According to PBEsol, Co2 Ge1 Ru1 Si2 (Amm2) has a N(E) within ~0.2 eV of E<sub>F</sub> of 0.609 states/eV per atom, a DOS spin polarization near E<sub>F</sub> of -30.17 % and a largest atomic spin magnetic moment of 0.673 μ_B.

According to mBEEF, silver antimony ditelluride (Amm2) has a N(E) within ~0.2 eV of E<sub>F</sub> of 0.401 states/eV per atom and an average Fermi velocity of 7.098 10⁵ m/s.

According to WC, N3 Nb2 V1 (R32) (+0.8% [1-100] uniaxial strain) has a N(E) within ~0.2 eV of E<sub>F</sub> of 0.150 states/eV per atom.

According to v2-sregTM, I2 Pd1 Te1 (P2<sub>1</sub>/m) (strained +2.25% in shear between [100] and [010]) (remark: doubtful: this method may have relaxed the cell to another structure than the given one) has a N(E) within ~0.2 eV of E<sub>F</sub> of 0.081 states/eV per atom.

According to PBEsol, Ta3Mn2Ni (Cmmm) has a N(E) within ~0.2 eV of E<sub>F</sub> of 0.893 states/eV per atom.

At the LDA level, Nb1 S2 Se2 Ta1 (C2/m) shows a N(E) within ~0.2 eV of E<sub>F</sub> of 0.569 states/eV per atom.

According to HLE17, P1 Se2 V2 (R-3m) (at the lattice parameters of Ti<sub>2</sub>PSe<sub>2</sub>) has a N(E) within ~0.2 eV of E<sub>F</sub> of 0.798 states/eV per atom, a DOS spin polarization near E<sub>F</sub> of 82.81 % and a largest atomic spin magnetic moment of 2.023 μ_B.

At the r2SCAN level, LuCuO3 (Pm-3m) (on the lattice of LaCuO3) shows a N(E) within ~0.2 eV of E<sub>F</sub> of 0.214 states/eV per atom, a G<sub>VRH</sub> of 67.95 GPa, a VRH Young's modulus of 174.7 GPa, a C<sub>11</sub> of 260.3 GPa, a C<sub>12</sub> of 73.73 GPa and a C<sub>44</sub> of 54.85 GPa.

According to r2SCAN, Au1 Mg4 Pt1 Rh2 (R-3m) (biaxially strained by -1% in the (0001) plane) has a N(E) within ~0.2 eV of E<sub>F</sub> of 0.150 states/eV per atom, a strain energy of 2.716 meV atom⁻¹ and an average in-plane stress (tensile positive) of -2.844 GPa.

At the PBEsol level, titanium tritelluride (P4/mmm) (biaxially strained by -1% in the (110) plane) shows a N(E) within ~0.2 eV of E<sub>F</sub> of 0.935 states/eV per atom, an average Fermi velocity of 4.427 10⁵ m/s, a DOS spin polarization near E<sub>F</sub> of 60.10 %, a largest atomic spin magnetic moment of 1.490 μ_B, a strain energy of 2.772 meV atom⁻¹ and an average in-plane stress (tensile positive) of -1.481 GPa.

At the N12 level, As2 In4 Sr1 (C2/m) (at the lattice parameters of BaIn<sub>4</sub>As<sub>2</sub>) shows a N(E) within ~0.2 eV of E<sub>F</sub> of 0.426 states/eV per atom.

At the PBEsol level, Nb2 Sc1 Ta6 (P-3m1) (+2% [11-20] uniaxial strain) shows a N(E) within ~0.2 eV of E<sub>F</sub> of 1.249 states/eV per atom, a strain energy of 2.693 meV atom⁻¹ and a uniaxial stress σ (positive in tension) of 2.526 GPa.